First-principles data

optB88-vdW//rev-vdW-DF2 run on adsorbed MoCl5 on the Si-terminated (110) surface of Mo3Si at a preadsorbed Si coverage of 8.9 atoms nm⁻², periodic surface cell of 1.35 square nanometres (remark: the same calculation in rev-vdW-DF2 missed its lab check on clean surfaces; it may split as it lands) finished: adsorption energy E_ads (negative = bound) = -2.87 eV, E_ads − E_ads(clean surface), positive if weaker = 0.77 eV
RPBE//rev-vdW-DF2 run on CH3CH2OH adsorbed on Ru(0001) with a precoverage of 2.0 CH2CHCHCH2 nm⁻², periodic surface cell of 1.02 square nanometres (remark: the same calculation in rev-vdW-DF2 missed its lab check on clean surfaces) finished: adsorption energy E_ads (negative = bound) = 0.23 eV
r2SCAN+rVV10//rev-vdW-DF2 run on atomic Cl adsorbed on Al/Cu-terminated θ-CuAl2(101) (remark: the same calculation in rev-vdW-DF2 missed its lab check) finished: adsorption energy E_ads (negative = bound) = -3.99 eV, ΔE_form (ref. HCl(g) and H2(g)) = -1.72 eV
r2SCAN+rVV10 run on TaCl5 adsorbed on GaN(0001), with NH2 on three in four of the top Ga atoms and NH3 on the rest, coverage 0.95 per nm², intact (remark: not checked against measurements; the slab has an unscreened polarization field) finished: adsorption energy (negative if bound) = -0.70 eV
r2SCAN+rVV10 run on F2/a-HfO2 (6.7 F nm⁻²), undissociated, 0.84 molecules/nm² (remark: not checked against measurements; partly dissociated, with a bond stretched by over 18%; one small patch, and a learned potential made the glass; the surface is metastable, as it has a lower form; at best metastable, as a reacted form is lower in r2SCAN+rVV10) finished: adsorption energy (negative if bound) = -0.50 eV
r2SCAN+rVV10//rev-vdW-DF2 run on CH3 adsorbed on Mo(110) already carrying 8.0 O adatoms per square nanometre, periodic surface cell of 1.12 square nanometres (remark: the same calculation in rev-vdW-DF2 missed its lab check on clean surfaces) finished: adsorption energy E_ads (negative = bound) = -2.25 eV, E_ads − E_ads(clean surface), positive if weaker = 0.40 eV
ωB97M-V//r2SCAN+rVV10 run on aniline adsorbed on fluorinated anatase TiO2(001), with 4.7 terminal F per nm², undissociated, 0.78 molecules/nm² (remark: not checked against measurements; the real surface's reconstruction is left out) finished: adsorption energy (negative if bound) = -1.42 eV
rev-vdW-DF2 run on RhCl(CO)2 adsorbed on Rh(211) already carrying 11.2 H adatoms per square nanometre, periodic surface cell of 1.07 square nanometres (remark: this method missed its lab check on clean surfaces) finished: adsorption energy E_ads (negative = bound) = -3.78 eV
r2SCAN+rVV10 run on SiMe3(NHSiMe3) adsorbed on bare bixbyite Y2O3(111), undissociated, 0.52 molecules/nm² (remark: not checked against measurements) finished: adsorption energy (negative if bound) = -1.58 eV
rev-vdW-DF2 run on NiCp(NO) adsorbed on Ni/Si-terminated NiSi(111) precovered with 4.3 I per nm², periodic surface cell of 1.16 square nanometres (remark: this method missed its lab check on clean surfaces; the layer rearranges into a higher form than its reference, and a lower one may exist) finished: adsorption energy E_ads (negative = bound) = -2.08 eV, E_ads − E_ads(clean surface), positive if weaker = 0.69 eV
HSE06-D3//r2SCAN+rVV10 run on acetic acid adsorbed on α-quartz SiO2(0001) with 9.7 F per nm², coverage 0.70 per nm², intact (remark: not checked against measurements) finished: adsorption energy (negative if bound) = -0.37 eV
rev-vdW-DF2//r2SCAN+rVV10 run on SiH2(NEt2)2 adsorbed on Ge(100)-(2×1), with one OH and one H on each dimer, and every OH on the same side of the row, undissociated, 0.39 molecules/nm² (remark: not checked against measurements; at best metastable, as a reacted form is lower in r2SCAN+rVV10) finished: adsorption energy (negative if bound) = -0.80 eV
optB88-vdW//rev-vdW-DF2 run on CoCl2 adsorbed on Al/Co-terminated CoAl(110) precovered with 6.6 CH3 per nm², 0.91 nm² cell (remark: the same calculation in rev-vdW-DF2 missed its lab check on clean surfaces; the layer rearranges into a higher form than its reference, and a lower one may exist) finished: adsorption energy E_ads (negative = bound) = -2.15 eV
ωB97M-V//r2SCAN+rVV10 run on CoCp2 adsorbed on Si(111), with one CH3 on each top Si atom, undissociated, 0.87 molecules/nm² (remark: not checked against measurements) finished: adsorption energy (negative if bound) = -0.43 eV
ωB97M-V//r2SCAN+rVV10 run on Zr(NEtMe)4 adsorbed on bare In0.5Ga0.5As(110), undissociated, 0.51 molecules/nm² (remark: the same calculation in r2SCAN+rVV10 missed its lab check; the alloy is an ordered stand-in) finished: adsorption energy (negative if bound) = -2.24 eV
rev-vdW-DF2 run on Co(CO)3(NO) adsorbed on Co/Si-terminated CoSi(100) precovered with 13.7 Si per nm², 1.17 nm² cell (remark: this method missed its lab check on clean surfaces; an adsorbed state may be short-lived) finished: adsorption energy E_ads (negative = bound) = -1.74 eV
r2SCAN+rVV10//rev-vdW-DF2 run on NO adsorbed on Si-terminated CoSi2(111) precovered with 5.4 N per nm², 1.12 nm² cell (remark: the same calculation in rev-vdW-DF2 missed its lab check on clean surfaces; the surface itself rearranges; the layer rearranges into a higher form than its reference, and a lower one may exist; the layer has a lower arrangement that the search missed; may include a further rebuilding of the surface; the layer is metastable) finished: adsorption energy E_ads (negative = bound) = -2.69 eV
optB88-vdW//rev-vdW-DF2 run on atom of fluorine bound to the silicon-terminated (10-12) face of TaSi2 already covered with 2.6 SiCl units per square nanometer, periodic surface cell of 1.53 square nanometres (remark: the same calculation in rev-vdW-DF2 missed its lab check on clean surfaces) finished: adsorption energy E_ads (negative = bound) = -5.13 eV, E_ads − E_ads(clean surface), positive if weaker = -0.04 eV
rev-vdW-DF2 run on CH3 adsorbed on Ru/Si-terminated CsCl-type RuSi(110) precovered with 6.2 CO per nm², periodic surface cell of 0.97 square nanometres (remark: this method missed its lab check on clean surfaces; the surface itself rearranges) finished: adsorption energy E_ads (negative = bound) = -2.06 eV, E_ads − E_ads(clean surface), positive if weaker = -0.22 eV
HSE06-D3//r2SCAN+rVV10 run on Mo(CO)6 adsorbed on 4H-SiC(0001), with one H on each top Si atom, coverage 1.02 per nm², intact (remark: not checked against measurements) finished: adsorption energy (negative if bound) = -0.43 eV